{"formula": "PbFeCO₂", "sg": "P4/mmm, no. 123", "xc": "rev-vdW-DF2", "formation enthalpy [eV atom⁻¹]": -0.2}